When MoCl5 adsorbed on a full inhibitor layer of FC6H4NH2 (bound by FC6H4NH2 → C6H5NF* + ½ H2; 2.7 per nm²) on clean (110) surface of tungsten (cell footprint 1.48 nm²) is calculated with r2SCAN+rVV10 (remark: not checked against measurements; it binds more strongly between the inhibitors; the adsorbed precursor is ionized, so this holds only at about one per cell), the molecular adsorption energy (negative if bound) is -1.82 eV. When the reaction Ru(EtCp)* + H2 → RuH(EtCp)* + H* (with that H on an atom that held the fragment) on amorphous TiO₂ with 4.1 OH per nm² after the reaction O-H* + Ru(EtCp)(NC4H4) → O-Ru(EtCp)* + pyrrole (cell footprint 1.46 nm²) is calculated with HSE06-D3(BJ)//r2SCAN+rVV10 (remark: not checked against measurements; one patch of a glass that a learned potential made; the path runs on past a lower product), the reaction energy (from the separated reactants to the adsorbed products) is 0.80 eV. When (1,3-cyclohexadiene)(methylcyclopentadienyl)iridium adsorbed on a full inhibitor layer of (dimethylamino)trimethylsilane (bound by SiMe3(NMe2) + H* → SiC3H9* + C2H7N; 2.8 per nm²), less one molecule per cell, on a-SiO₂ (4.1 OH/nm²) (cell footprint 1.45 nm²) is calculated with transition-state theory on ωB97M-V//r2SCAN+rVV10 (remark: not checked against measurements; one patch of a glass that a learned potential made; the slab has a lower form; with estimated vibrations), the Arrhenius activation energy of molecular desorption (250 °C) is 0.70 eV, the log10 of the rate constant of molecular desorption in s⁻¹ (150 °C) is 9.9, the log10 of the rate constant of molecular desorption in s⁻¹ (250 °C) is 11.5 and the log10 of the rate constant of molecular desorption in s⁻¹ (350 °C) is 12.6. When H2 adsorbed on Si(100)-(2×1), with one H on each dimer atom, carrying the product of Ru(PhEt)(Et-chd) → Ru(PhEt)* + Et-chd (cell footprint 1.18 nm²) is calculated with r2SCAN+rVV10 (remark: the precursor's own reaction is doubtful), the shortest distance from the molecule's H to the surface's Si is 3.24 Å. We ran transition-state theory on rev-vdW-DF2//r2SCAN+rVV10 on the reaction MoO2Cl2 → MoO2Cl* + Cl* at a full inhibitor layer of aniline (bound by aniline → C6H6N* + ½ H2; 3.7 per nm²) on clean (110) surface of copper (lateral cell area 1.08 nm², under 10 Pa of gas) (remark: not checked against measurements; an inhibitor lifts off the surface, over an unknown barrier; from a constrained structure, not a true saddle; includes a rearrangement of the surface; the inhibitors move aside, over an unknown barrier; the top may be a constrained point on the way into the layer; with estimated vibrations) and found that its log10 of the rate constant of the reaction from the adsorbed state in s⁻¹ (400 °C) is 0.1. We ran transition-state theory on optB88-vdW//r2SCAN+rVV10 on the reaction MoF6 → MoF5* + F* on (001)-oriented monoclinic HfO₂ with an aminated surface of 3.8 NH₂ bridges and 3.8 OH bridges per nm² (lateral cell area 1.06 nm², under 10 Pa of gas) (remark: r2SCAN+rVV10 missed its lab check on sticking probabilities; other bonds change too; the slab has a lower form) and found that its log10 of the reverse rate constant in s⁻¹ (250 °C) is 2.2. When the reaction N-H* + HfCp(NMe2)3 → N-Hf(C5H5)(NMe2)2* + HNMe2 (HfCp(NMe2)3 = (cyclopentadienyl)tris(dimethylamido)hafnium) on (111) face of TiN with a complete NH adlayer in the bulk-continuation nitrogen sites (cell footprint 0.93 nm²) is calculated with r2SCAN+rVV10, the length of the new Hf-N bond in the product is 2.08 Å. We ran transition-state theory on r2SCAN+rVV10 on the reaction O-H* + MoO2(acac)2 → O-MoO2(acac)* + Hacac (MoO2(acac)2 = bis(acetylacetonato)dioxomolybdenum) at a full inhibitor layer of aniline (bound by aniline + OH* → C6H6N* + H2O; 4.5 per nm²) on amorphous Al2O3 with 7.2 OH per nm² (1.11 nm² cell, gas at 10 Pa) (remark: not checked against measurements; a surface atom is drawn up, over an unknown barrier; crowded by its periodic images; from a constrained structure, not a true saddle; one patch of a glass that a learned potential made; the slab has a lower form; with estimated vibrations) and found that its log10 of the prefactor of the reaction from the adsorbed state in s⁻¹ (250 °C) is 10.1 and its log10 of the rate constant of the reaction from the adsorbed state in s⁻¹ (250 °C) is -38.6. When the reaction HfCl4 → HfCl3* + Cl* at a full inhibitor layer of 1,3-diisopropylimidazol-2-ylidene (bound by IiPr → C9H15N2* + ½ H2; 1.9 per nm²), less one molecule per cell, on clean (0001) surface of ruthenium (lateral cell area 1.57 nm², under 10 Pa of gas) is calculated with transition-state theory on r2SCAN+rVV10 (remark: not checked against measurements; with estimated vibrations), the Arrhenius activation energy of the reaction from the adsorbed state (250 °C) is 0.16 eV, the log10 of the prefactor of the reaction from the adsorbed state in s⁻¹ (250 °C) is 13.1, the log10 of the rate constant of the reaction from the adsorbed state in s⁻¹ (250 °C) is 11.5, the log10 of the reverse rate constant in s⁻¹ (250 °C) is 11.7 and the log10 of the forward rate per site in s⁻¹, ignoring the reverse reaction (250 °C) is 4.1. When MoCl5 adsorbed on a full inhibitor layer of butyltrihydroxysilane (bound by Si(nBu)(OH)3 → SiC4H11O3* + ½ H2; 5.2 per nm²) on clean (110) surface of molybdenum (cell footprint 1.54 nm²) is calculated with transition-state theory on r2SCAN+rVV10 (remark: not checked against measurements; each molecule is taken to wait as the bound ion; the adsorbed precursor is ionized, so this holds only at about one per cell; the reference layer relaxed to a lower form; with estimated vibrations), the Arrhenius activation energy of molecular desorption (400 °C) is 1.58 eV, the log10 of the prefactor of molecular desorption in s⁻¹ (400 °C) is 16.8, the log10 of the rate constant of molecular desorption in s⁻¹ (250 °C) is 1.6, the log10 of the rate constant of molecular desorption in s⁻¹ (400 °C) is 5.0 and the log10 of the rate constant of molecular desorption in s⁻¹ (550 °C) is 7.1. We ran r2SCAN+rVV10 on MoCl5 adsorbed on a full inhibitor layer of trimethoxy(propyl)silane (bound by Si(nPr)(OMe)3 → SiC6H15O3* + ½ H2; 1.4 per nm²), less one molecule per cell, on clean (0001) surface of cobalt (cell footprint 1.47 nm²) (remark: not checked against measurements) and found that its molecular adsorption energy (negative if bound) is -4.92 eV. When the reaction O-H* + MoO2Cl2 → O-MoO2Cl* + HCl at a full inhibitor layer of bis(dimethylamino)dimethylsilane (bound by SiMe2(NMe2)2 + H* → SiC4H12N* + C2H7N; 2.0 per nm²) on amorphous MoO3 with 4.1 OH per nm² (a model of molybdenum's native oxide) (1.46 nm² cell) is calculated with rev-vdW-DF2//r2SCAN+rVV10 (remark: not checked against measurements; one patch of a glass that a learned potential made), the reaction energy (from the separated reactants to the adsorbed products) is -0.15 eV and the reaction energy (from the separated reactants to the separated products) is 0.13 eV. When MoCl5 adsorbed on a full inhibitor layer of aniline (bound by aniline → C6H6N* + H*; 3.6 per nm²), less one molecule per cell, on bare CoSi₂(111) with the surface stacking sequence Si/Co/Si (cell footprint 1.10 nm²) is calculated with r2SCAN+rVV10 (remark: not checked against measurements; includes a rearrangement of the surface), the molecular adsorption energy (negative if bound) is -2.53 eV.